With r²SCAN-D4//PBE0-D3(BJ), we obtain for the gas-phase reaction AsH2(CF3) → AsH + CHF3 (remark: not checked against measurements) a ΔrH(298 K) of 117.4 kJ mol⁻¹.
With RPBE//PBE0-D3(BJ), we obtain for the gas-phase reaction CH3OH → HCHO + H2 (remark: not checked against measurements) a heat of reaction, ΔH, at 298 K of 72.8 kJ mol⁻¹.
With CCSD(T)//ωB97X-D3(BJ), we obtain for TaF5 + AlI3 → TaF4I + AlFI2 (gas-phase ligand exchange) (remark: not checked against measurements) a reaction enthalpy ΔH_r (298 K) of 13.4 kJ mol⁻¹.
Calculations on the gas-phase reaction ZrCl3(NiPr2) → ZrHCl3 + iPrN=CMe2 with ωB97M(2)//PBE0-D3(BJ) (remark: not checked against measurements) yield a ΔrH(298 K) of 226.2 kJ mol⁻¹.
Calculations on the gas-phase reaction Al(N(CH3)2)2(CH3O) → Al(N(CH3)2)(CH3N)(CH3O) + CH3 with PBE0-D3(BJ) (remark: not checked against measurements) yield a heat of reaction, ΔH, at 298 K of 353.1 kJ mol⁻¹ and a ΔS_rxn (298 K, 1 bar) of 189 J/(mol K).
Calculations on the gas-phase reaction CH3CH(CH3)NCCHNC(CH3)CH3 → CH3C(CH3)NCHCNH + CH3CHCH2 with r²SCAN+rVV10//PBE0-D3(BJ) (remark: not checked against measurements) yield a heat of reaction, ΔH, at 298 K of 92.6 kJ mol⁻¹.
Calculations on the gas-phase reaction Ru(CH2CHCH2)2(cod) → Ru(cod) + CH2CHCH2CH2CHCH2 (cod: 1,5-cyclooctadiene) with r²SCAN-D4//PBE0-D3(BJ) (remark: not checked against measurements) yield a heat of reaction, ΔH, at 298 K of 291.0 kJ mol⁻¹.
Calculations on the gas-phase reaction TiCpH(OMe)2 → TiCp(OMe) + MeOH with r²SCAN-D4//PBE0-D3(BJ) (remark: not checked against measurements) yield a ΔrH(298 K) of 256.7 kJ mol⁻¹.
Calculations on the gas-phase reaction BH2OH → BHOH + H with rev-vdW-DF2//PBE0-D3(BJ) (remark: not checked against measurements) yield a heat of reaction, ΔH, at 298 K of 426.7 kJ mol⁻¹.
With PBE0-D3(BJ)//ωB97X-D3(BJ), we obtain for the gas-phase reaction Si(OCH3)3(CH2CH2CH3) + SiH3NHSiH3 → Si(OCH3)2(N(SiH3)2)(CH2CH2CH3) + CH3OH (second reactant: a molecular model of an imide bridge; surface modeled: silicon nitride) (remark: not checked against measurements) a reaction enthalpy ΔH_r (298 K) of 17.3 kJ mol⁻¹.
With r²SCAN-D4//PBE0-D3(BJ), we obtain for the gas-phase reaction Al(N(CH3)2)2(iPr-amd) → Al(N(CH3)2)2 + iPr-amd (iPr-amd: N,N'-diisopropylacetamidinate) (remark: not checked against measurements) a heat of reaction, ΔH, at 298 K of 471.0 kJ mol⁻¹.
With PBE0-D3(BJ), we obtain for the gas-phase reaction In(iPr-amd)3 + H2O → In(OH)(iPr-amd)2 + HiPr-amd (iPr-amd: N,N'-diisopropylacetamidinato) (remark: not checked against measurements) a ΔrH(298 K) of 45.1 kJ mol⁻¹ and a ΔS_rxn at 298 K and 1 bar of 85 J/(mol K).
With PW6B95-D3(BJ)//ωB97X-D3(BJ), we obtain for the gas-phase protolysis Ru(C2H5)Cp(CO)2 + HI → Ru(C2H5)I(CO)2 + CpH (remark: the same calculation in ωB97M-V missed its lab check on transition metals' reaction enthalpies) a reaction enthalpy ΔH_r (298 K) of 71.4 kJ mol⁻¹.
Calculations on the gas-phase reaction Hf(CH3O)3Cp + Si(NH2)4 → Hf(NHSi(NH2)3)(CH3O)2Cp + CH3OH (second reactant: a molecular model of an amino group; surface modeled: silicon nitride) with PW6B95-D3(BJ)//ωB97X-D3(BJ) (remark: not checked against measurements; the new group bends back onto the metal, which a surface may not allow) yield a reaction enthalpy ΔH_r (298 K) of 27.3 kJ mol⁻¹.
With PBE0-D3(BJ)//ωB97X-D3(BJ), we obtain for the gas-phase protolysis Ru(EtCp)2 + CH3OH → Ru(CH3O)(EtCp) + EtCpH (EtCpH: 1-ethylcyclopentadiene) (remark: the same calculation in ωB97M-V missed its lab check on transition metals' reaction enthalpies) a reaction enthalpy ΔH_r (298 K) of 255.1 kJ mol⁻¹.
Calculations on the gas-phase formation of Hf(NH2NH)Cl3 and HCl from HfCl4 and N2H4 by protonolysis with CCSD(T)//ωB97X-D3(BJ) (remark: the same calculation in ωB97M-V missed its lab check on transition metals' reaction enthalpies) yield a reaction enthalpy ΔH_r (298 K) of 14.2 kJ mol⁻¹.
With rev-vdW-DF2//PBE0-D3(BJ), we obtain for the gas-phase reaction BH2I → BH2 + I (remark: not checked against measurements) a heat of reaction, ΔH, at 298 K of 360.1 kJ mol⁻¹.
With r²SCAN-D4//PBE0-D3(BJ), we obtain for the gas-phase reaction BH2N(C(CH3)(NCH(CH3)2))(CH(CH3)2) → BH2N(C(CH3)(NCH(CH3)2))(CHCH3) + CH3 (remark: not checked against measurements) a heat of reaction, ΔH, at 298 K of 281.1 kJ mol⁻¹.
With ωB97M-V//ωB97X-D3(BJ), we obtain for MoO2I2 + AlCl3 → MoO2ClI + AlCl2I (gas-phase ligand exchange) (remark: not checked against measurements) a reaction enthalpy ΔH_r (298 K) of 11.5 kJ mol⁻¹, a molar Gibbs energy change on reaction at 100 °C and a pressure of 1 bar of 5.3 kJ mol⁻¹, a molar Gibbs energy change on reaction at 200 °C and a pressure of 1 bar of 3.6 kJ mol⁻¹, a molar Gibbs energy change on reaction at 300 °C and a pressure of 1 bar of 1.9 kJ mol⁻¹ and a molar Gibbs energy change on reaction at 400 °C and a pressure of 1 bar of 0.2 kJ mol⁻¹.
Calculations on the gas-phase reaction SiI3CH2CHCH2 → SiI2CHCHCH2 + HI with optB88-vdW//PBE0-D3(BJ) (remark: not checked against measurements) yield a heat of reaction, ΔH, at 298 K of 254.6 kJ mol⁻¹.
With PBE0-D3(BJ), we obtain for the gas-phase reaction Al(iPr-amd)Cl2 → Al(CH3)Cl2 + CH3CH(CH3)NCNCH(CH3)CH3 (iPr-amd: N,N'-diisopropylacetamidinate) (remark: not checked against measurements) a heat of reaction, ΔH, at 298 K of 289.5 kJ mol⁻¹ and a ΔS_rxn (298 K, 1 bar) of 204 J/(mol K).
Calculations on the bimolecular gas-phase abstraction step CH3 + WBr5 → CH3Br + WBr4 with ωB97M-V//ωB97X-D3(BJ) (remark: this method missed its lab check on transition metals' reaction enthalpies; strong spin-orbit coupling is left out) yield a reaction enthalpy ΔH_r (298 K) of -130.0 kJ mol⁻¹, a molar Gibbs energy change on reaction at 100 °C and a pressure of 1 bar of -130.1 kJ mol⁻¹, a molar Gibbs energy change on reaction at 200 °C and a pressure of 1 bar of -129.3 kJ mol⁻¹, a molar Gibbs energy change on reaction at 300 °C and a pressure of 1 bar of -128.1 kJ mol⁻¹ and a molar Gibbs energy change on reaction at 400 °C and a pressure of 1 bar of -126.7 kJ mol⁻¹.
Calculations on the gas-phase reaction Hdmap → CH3N(CH2)CH3 + CH3CHOH (Hdmap: 1-dimethylamino-2-propanol) with optB88-vdW//PBE0-D3(BJ) (remark: not checked against measurements) yield a heat of reaction, ΔH, at 298 K of 304.0 kJ mol⁻¹.
Calculations on the gas-phase conversion of MoO2Cl2 to MoO2(SiCl3)Cl via silylation by SiHCl3 with release of HCl with PW6B95-D3(BJ)//ωB97X-D3(BJ) (remark: not checked against measurements; a species has a lower, rearranged form) yield a reaction enthalpy ΔH_r (298 K) of 113.1 kJ mol⁻¹.
Calculations on the gas-phase oxidative addition Cu(hfac) + Si2H6 → Cu(SiH3)2(hfac) (hfac: hexafluoroacetylacetonate) with PW6B95-D3(BJ)//ωB97X-D3(BJ) (remark: the same calculation in ωB97M-V missed its lab check on transition metals' reaction enthalpies; the bond is only partly broken in the product) yield a reaction enthalpy ΔH_r (298 K) of -83.0 kJ mol⁻¹.
Calculations on the gas-phase ligand exchange Ni(CH2CHCH2)Cp + AlH(CH3)2 → NiHCp + Al(CH2CHCH2)(CH3)2 with ωB97M-V//ωB97X-D3(BJ) (remark: not checked against measurements) yield a reaction enthalpy ΔH_r (298 K) of 75.6 kJ mol⁻¹, a molar Gibbs energy change on reaction at 100 °C and a pressure of 1 bar of 62.6 kJ mol⁻¹, a molar Gibbs energy change on reaction at 200 °C and a pressure of 1 bar of 58.7 kJ mol⁻¹, a molar Gibbs energy change on reaction at 300 °C and a pressure of 1 bar of 54.7 kJ mol⁻¹ and a molar Gibbs energy change on reaction at 400 °C and a pressure of 1 bar of 50.6 kJ mol⁻¹.
Calculations on the gas-phase reaction SiH3(NiPr2) → SiH2 + HNiPr2 with ωB97M-V//PBE0-D3(BJ) (remark: not checked against measurements) yield a ΔrH(298 K) of 259.4 kJ mol⁻¹, a Gibbs free energy of reaction at 298 K and 1 bar of 211 kJ mol⁻¹, a Gibbs free energy of reaction at 500 K and 1 bar of 178 kJ mol⁻¹ and a Gibbs free energy of reaction at 700 K and 1 bar of 145 kJ mol⁻¹.
Calculations on the gas-phase reaction Al(MeCp)I2 → AlI2 + MeCp with ωB97M-V//PBE0-D3(BJ) (remark: not checked against measurements) yield a heat of reaction, ΔH, at 298 K of 326.8 kJ mol⁻¹.
Calculations on the gas-phase reaction cyclo[C(O)CH2CHCHCHCHCHCH] → cyclo[C(O)CH2CHCHCHCHCCH] + H with r²SCAN-D4//PBE0-D3(BJ) (remark: not checked against measurements; a species has a lower, rearranged form) yield a heat of reaction, ΔH, at 298 K of 382.4 kJ mol⁻¹.
With ωB97M-V//PBE0-D3(BJ), we obtain for the gas-phase reaction CH3CH(CH3)NCHCH3 → CH3CHNCHCH3 + CH3 (remark: not checked against measurements) a heat of reaction, ΔH, at 298 K of 318.9 kJ mol⁻¹.
With rev-vdW-DF2//PBE0-D3(BJ), we obtain for the gas-phase reaction N(CH3)3 → CH3N(CH2)CH3 + H (remark: not checked against measurements) a heat of reaction, ΔH, at 298 K of 374.8 kJ mol⁻¹.
Calculations on the gas-phase reaction Ru(EtCp)(dmpd) + SiH(NH2)3 → RuH(dmpd) + Si(NH2)3(cyclo[C(CH2CH3)CHCHCHCH]) (second reactant: a molecular model of a hydride on nitride; surface modeled: silicon nitride; dmpd: 2,4-dimethylpentadienyl) with PBE0-D3(BJ)//ωB97X-D3(BJ) (remark: not checked against measurements) yield a reaction enthalpy ΔH_r (298 K) of 290.1 kJ mol⁻¹.